Calculated properties

When gaseous Hdmpd (name: 2,4-dimethyl-1,3-pentadiene) is calculated with ωB97M-V//ωB97X-D3(BJ), the positive-ion energy change on relaxing from the neutral's geometry is -0.48 eV.
We ran ωB97M-V//ωB97X-D3(BJ) on gaseous Ru(C2Me2)(CO)3 (name: (2-butyne)tricarbonylruthenium) and found that its positive-ion energy change on relaxing from the neutral's geometry is -1.52 eV and its energy of the relaxed anion relative to the anion at the neutral geometry is -0.44 eV.